Calculated properties

Formula & System & Theory & Remark & Result \\
\hline
amorphous InGaZnO$_{4}$ quenched at 270 K/ps & O atom (neighbours Ga at 1.87 Å (which has 4 O), Ga at 2.09 Å (5 O), Zn at 2.15 Å (4 O), Zn at 2.29 Å (5 O), In at 2.32 Å (6 O)), quenched sample #4, defects: none, rearranged to lower energy, broadening: 1 eV, energy calibration: measured ZnO peak & r2SCAN with half a core hole & such values missed their lab check; a learned potential made the glass & onset of the O K-edge absorption (where the cross-section reaches 0.25 Mb) 532.32 eV; centroid of the O K-edge absorption (over 528 to 548 eV) 538.81 eV; peak energy of the O K-edge absorption (1st of 3 peaks) 534.8 eV; peak energy of the O K-edge absorption (2nd of 3 peaks) 538.5 eV; peak energy of the O K-edge absorption (3rd of 3 peaks) 540.7 eV \\
amorphous InZnO_x (In/Zn = 1/3) & O atom (neighbours Zn at 2.05 Å (which has 4 O), Zn at 2.05 Å (4 O), Zn at 2.13 Å (3 O), In at 2.16 Å (5 O); 1.91 Å from the defect) at an O vacancy (charge 0; the missing O was bonded to 1 In and 3 Zn; nearest metals Zn at 1.4 Å, Zn at 1.8 Å, In at 2.0 Å, Zn at 2.5 Å and Zn at 3.1 Å), broadening width 1 eV, energies corrected to reproduce the experimental peak in ZnO & r2SCAN with half a core hole & such values missed their lab check; a learned potential made the glass; the structure isn't a minimum in HSE06 & onset of the O K-edge absorption (where the cross-section reaches 0.25 Mb) 530.68 eV; centroid of the O K-edge absorption (over 528 to 548 eV) 538.16 eV; peak energy of the O K-edge absorption (1st of 3 peaks) 535.1 eV; peak energy of the O K-edge absorption (2nd of 3 peaks) 537.3 eV; peak energy of the O K-edge absorption (3rd of 3 peaks) 545.7 eV \\
amorphous In-Ga-Zn oxide (In:Ga:Zn = 5:1:3) & O atom (neighbours In at 2.13 Å (which has 6 O), In at 2.25 Å (5 O), In at 2.28 Å (6 O), In at 2.30 Å (6 O)), defect-free, quenched sample 2, 1 eV broadening, energy scale calibrated to ZnO's measured peak & r2SCAN with half a core hole & such values missed their lab check; a learned potential made the glass & onset of the O K-edge absorption (where the cross-section reaches 0.25 Mb) 530.97 eV; centroid of the O K-edge absorption (over 528 to 548 eV) 538.43 eV; peak energy of the O K-edge absorption (1st of 3 peaks) 532.9 eV; peak energy of the O K-edge absorption (2nd of 3 peaks) 539.3 eV; peak energy of the O K-edge absorption (3rd of 3 peaks) 545.0 eV \\
a-InGaZnO (In:Ga:Zn = 2:1:1) & O atom (neighbours Zn at 1.93 Å (which has 4 O), In at 2.09 Å (4 O), In at 2.29 Å (5 O), Zn at 2.42 Å (5 O); 2.71 Å from the defect) at an O vacancy (charge +2; the missing O was bonded to 2 In and 1 Ga; nearest metals In at 2.2 Å, Ga at 2.7 Å, Zn at 2.7 Å, In at 2.7 Å and Zn at 3.0 Å), broadening width 1 eV, energies corrected to reproduce the experimental peak in ZnO & r2SCAN with a full core hole & such values missed their lab check; a learned potential made the glass & onset of the O K-edge absorption (where the cross-section reaches 0.25 Mb) 530.33 eV; centroid of the O K-edge absorption (over 528 to 548 eV) 538.17 eV; peak energy of the O K-edge absorption (1st of 4 peaks) 533.7 eV; peak energy of the O K-edge absorption (2nd of 4 peaks) 538.5 eV; peak energy of the O K-edge absorption (3rd of 4 peaks) 541.2 eV; peak energy of the O K-edge absorption (4th of 4 peaks) 545.5 eV \\
a-InGaZnO (In:Ga:Zn = 5:1:6) & O atom (of a hydroxyl; neighbours In at 2.15 Å (which has 6 O), In at 2.19 Å (6 O), In at 2.37 Å (5 O); H at 0.971 Å; 0.97 Å from the defect) at interstitial H (charge +1; as a hydroxyl; nearest metals In at 2.6 Å, In at 2.6 Å, In at 2.7 Å, In at 2.8 Å and Zn at 3.5 Å), broadening width 1 eV, energies corrected to reproduce the experimental peak in ZnO & r2SCAN with a full core hole & such values missed their lab check; a learned potential made the glass; includes a lasting rearrangement of the glass & onset of the O K-edge absorption (where the cross-section reaches 0.25 Mb) 533.24 eV; centroid of the O K-edge absorption (over 528 to 548 eV) 539.29 eV; peak energy of the O K-edge absorption (1st of 3 peaks) 535.5 eV; peak energy of the O K-edge absorption (2nd of 3 peaks) 539.6 eV; peak energy of the O K-edge absorption (3rd of 3 peaks) 543.3 eV \\
amorphous In-Ga-Zn oxide (In:Ga:Zn = 1:1:2) & O atom (neighbours Ga at 1.80 Å (which has 4 O), Ga at 1.96 Å (6 O), In at 2.09 Å (5 O)), defect-free, quenched sample 2, 1 eV broadening, energy scale calibrated to ZnO's measured peak & r2SCAN with a full core hole & such values missed their lab check; a learned potential made the glass & onset of the O K-edge absorption (where the cross-section reaches 0.25 Mb) 532.12 eV; centroid of the O K-edge absorption (over 528 to 548 eV) 539.00 eV; peak energy of the O K-edge absorption (1st of 4 peaks) 534.9 eV; peak energy of the O K-edge absorption (2nd of 4 peaks) 537.9 eV; peak energy of the O K-edge absorption (3rd of 4 peaks) 540.3 eV; peak energy of the O K-edge absorption (4th of 4 peaks) 546.2 eV \\
a-InGaZnO (In:Ga:Zn = 1:2:1) & O atom (neighbours Ga at 1.87 Å (which has 5 O), Zn at 1.92 Å (4 O), In at 2.04 Å (5 O); 2.71 Å from the defect) at an O vacancy (charge 0; the missing O was bonded to 1 In and 2 Ga; nearest metals In at 1.6 Å, Ga at 1.7 Å, Ga at 2.1 Å, Ga at 3.5 Å and Ga at 3.7 Å), broadening width 1 eV, energies corrected to reproduce the experimental peak in ZnO & LAK with a full core hole on r2SCAN geometries & such values missed their lab check; a learned potential made the glass & onset of the O K-edge absorption (where the cross-section reaches 0.25 Mb) 531.52 eV; centroid of the O K-edge absorption (over 528 to 548 eV) 538.84 eV; peak energy of the O K-edge absorption (1st of 2 peaks) 533.5 eV; peak energy of the O K-edge absorption (2nd of 2 peaks) 538.4 eV \\
a-InGaZnO (In:Ga:Zn = 3:1:2) & O atom (neighbours Zn at 2.00 Å (which has 4 O), In at 2.15 Å (5 O), In at 2.19 Å (5 O), In at 2.20 Å (6 O)), undefected host, quenched structure no. 2, broadening width 1 eV, energies corrected to reproduce the experimental peak in ZnO & r2SCAN with half a core hole & such values missed their lab check; a learned potential made the glass & onset of the O K-edge absorption (where the cross-section reaches 0.25 Mb) 531.72 eV; centroid of the O K-edge absorption (over 528 to 548 eV) 538.42 eV; peak energy of the O K-edge absorption (1st of 2 peaks) 534.2 eV; peak energy of the O K-edge absorption (2nd of 2 peaks) 537.8 eV \\
a-InGaZnO (In:Ga:Zn = 10:1:1) & O atom (neighbours In at 2.04 Å (which has 5 O), In at 2.14 Å (5 O), In at 2.17 Å (6 O)), undefected host, quenched structure no. 4, broadening width 1 eV, energies corrected to reproduce the experimental peak in ZnO & r2SCAN with half a core hole & such values missed their lab check; a learned potential made the glass & onset of the O K-edge absorption (where the cross-section reaches 0.25 Mb) 530.73 eV; centroid of the O K-edge absorption (over 528 to 548 eV) 538.44 eV; peak energy of the O K-edge absorption (1st of 3 peaks) 532.6 eV; peak energy of the O K-edge absorption (2nd of 3 peaks) 540.5 eV; peak energy of the O K-edge absorption (3rd of 3 peaks) 546.8 eV \\
a-InGaZnO (In:Ga:Zn = 1:3:2) & O atom (neighbours Ga at 1.83 Å (which has 4 O), Ga at 1.87 Å (4 O), In at 2.30 Å (6 O)), undefected host, quenched structure no. 3, broadening width 1 eV, energies corrected to reproduce the experimental peak in ZnO & r2SCAN with a full core hole & such values missed their lab check; a learned potential made the glass & onset of the O K-edge absorption (where the cross-section reaches 0.25 Mb) 532.49 eV; centroid of the O K-edge absorption (over 528 to 548 eV) 538.51 eV; peak energy of the O K-edge absorption (1st of 3 peaks) 534.8 eV; peak energy of the O K-edge absorption (2nd of 3 peaks) 537.6 eV; peak energy of the O K-edge absorption (3rd of 3 peaks) 540.6 eV \\
amorphous InGaO_x (In/Ga = 3/1) & O atom (neighbours In at 2.12 Å (which has 5 O), In at 2.17 Å (6 O), In at 2.17 Å (5 O)), undefected host, quenched structure no. 3, broadening width 1 eV, energies corrected to reproduce the experimental peak in ZnO & r2SCAN with a full core hole & such values missed their lab check; a learned potential made the glass & onset of the O K-edge absorption (where the cross-section reaches 0.25 Mb) 531.42 eV; centroid of the O K-edge absorption (over 528 to 548 eV) 537.99 eV; peak energy of the O K-edge absorption (1st of 3 peaks) 533.0 eV; peak energy of the O K-edge absorption (2nd of 3 peaks) 535.7 eV; peak energy of the O K-edge absorption (3rd of 3 peaks) 538.7 eV \\